PBEsol run on Ga2AlAs3 (Imm2), Si at the Ga position (Si_Ga), 1 in every 10 substituted finished: substitution energy = 1.4 eV
LDA run on wurtzite InN (P63mc), Ti substituting for In, 1 in 18 (remark: doubtful: it includes the strain energy of another functional's geometry) finished: substitution energy = -3.2 eV
PBEsol run on Ni2B (I4/mcm), Zn substituting for Ni, 1 in 16 (remark: doubtful: it includes the strain energy of another functional's geometry) finished: substitution energy = 0.6 eV
PBE run on ordered Ge0.5Si0.5O2 (I-4), Sb at the Si position (Sb_Si), 1 in every 5 substituted (remark: doubtful) finished: substitution energy = 5.6 eV
PBE run on NiWO4 (P2/c), Ga substituting for Ni, 1 in 4 finished: substitution energy = -1.8 eV
MACE-MPA-0 (machine-learned potential) run on GaAl3As2SbP (Pm), Mg at the Ga position (Mg_Ga), 1 in every 4 substituted finished: substitution energy = 0.3 eV
PBEsol run on cubic pyrochlore Ca2Nb2O7, Zr at the Nb position (Zr_Nb), 1 in every 8 substituted finished: substitution energy = -0.1 eV
LDA run on Ta2VC3 (C2/m), Pb at the Ta position (Pb_Ta), 1 in every 10 substituted (remark: doubtful: it includes the strain energy of another functional's geometry) finished: substitution energy = 8.7 eV
LAK run on C15 ZrV2 (Fd-3m), Ta at the Zr position (Ta_Zr), 1 in every 8 substituted (remark: doubtful: it includes the strain energy of another functional's geometry) finished: substitution energy = -0.6 eV
r2SCAN run on rock-salt ZrN (Fm-3m), C at the N position (C_N), 1 in every 16 substituted (remark: doubtful) finished: substitution energy = 1.3 eV
MACE-MPA-0 (machine-learned potential) run on MnB2 (P6/mmm), Fe at the Mn position (Fe_Mn), 1 in every 8 substituted finished: substitution energy = 0.8 eV
MACE-MPA-0 (machine-learned potential) run on Al6As4PSb (Cm), Sn at the Al position (Sn_Al) (site 5 of 6), 1 in every 12 substituted finished: substitution energy = 0.9 eV
PBEsol run on SrSiO3 (Pm-3m), Sb substituting for Si, 1 in 8 finished: substitution energy = 5.6 eV
MACE-MPA-0 (machine-learned potential) run on β-Si3N4, C at the N position (C_N) (site 1 of 2), 1 in every 16 substituted finished: substitution energy = 2.8 eV
PBEsol run on ordered Hf0.25Zr0.75C (Cmmm), Mo at the Hf position (Mo_Hf), 1-in-4 doping, with -2.4% equibiaxial strain parallel to (110) finished: substitution energy = 1.8 eV
LDA run on Te5Se (P2), Sb at the Te position (Sb_Te) (site 3 of 3), 1 in every 20 substituted (remark: doubtful: it includes the strain energy of another functional's geometry) finished: substitution energy = 0.0 eV
r2SCAN run on TiWAl6 (P4/mmm), Fe substituting for W, 1 in 4 finished: substitution energy = -0.1 eV
PET-OMat-S (machine-learned potential) run on SrCaZr2Al8 (R3m), Nb substituting for Zr (next to 12 Al, 1 Ca and 3 Zr), 1 in 8 finished: substitution energy = 1.0 eV
r2SCAN run on ZnHgSSe (Pmm2), Cu substituting for Hg, 1 in 8 finished: substitution energy = 0.3 eV
AM05 run on CaPbMo2O8 (I-4), vanadium at the Mo position (site 1 of 2), 1 in every 4 substituted (remark: doubtful: it includes the strain energy of another functional's geometry) finished: substitution energy = 0.7 eV
PBEsol run on YSe (I4/mmm), Cl at the Se position (Cl_Se), 1-in-16 doping, with -2.4% equibiaxial strain parallel to (001) finished: substitution energy = 1.1 eV
RPBE run on Be2Al3GaO8 (Pm), Cd at the Al position (Cd_Al) (site 2 of 3), 1 in every 9 substituted (remark: doubtful: it includes the strain energy of another functional's geometry) finished: substitution energy = 7.2 eV
PBE run on ordered Ge0.25Si0.75 (R3m), C at the Ge position (C_Ge) (site 2 of 4), 1 in every 12 substituted (remark: doubtful: it includes the strain energy of another functional's geometry) finished: substitution energy = 1.2 eV
LAK run on Cr3Si (Pm-3n), vanadium at the Cr position, 1 in every 24 substituted (remark: doubtful: it includes the strain energy of another functional's geometry) finished: substitution energy = -0.9 eV
PBEsol run on TaWSi4 (Cmmm), vanadium at the Ta position, 1 in every 6 substituted finished: substitution energy = 0.0 eV
PET-OMAD-S (machine-learned potential) run on PbSnSeTe (R3m), Bi at the Sn position (Bi_Sn), 1 in every 7 substituted finished: substitution energy = 0.4 eV
PBE run on Zr2Ge2PCl (P4mm), Sn at the Ge position (Sn_Ge), 1 in every 8 substituted finished: substitution energy = 0.9 eV
PBE run on Sn2GeSi3N8 (Imm2), B at the Si position (B_Si) (4-fold site), 1 in every 6 substituted finished: substitution energy = 2.5 eV
PBE run on ScCuSi (P-62m), In substituting for Si (next to 6 Cu and 3 Sc), 1 in 9 finished: substitution energy = 1.1 eV
r2SCAN+rVV10 run on Zr2CSn MAX phase, B at the C position (B_C), 1 in every 8 substituted (remark: doubtful: it includes the strain energy of another functional's geometry) finished: substitution energy = 0.8 eV
MACE-MPA-0 (machine-learned potential) run on SnPtSSe3 (P3m1), N substituting for S, 1 in 4 (remark: doubtful: it includes the strain energy of another functional's geometry) finished: substitution energy = 2.5 eV
PET-MAD-S 1.6 (machine-learned potential) run on ordered Sn0.2Si0.3Ge0.5 (I-4m2), B at the Si position (B_Si) (site 1 of 2), 1 in every 9 substituted finished: substitution energy = 1.0 eV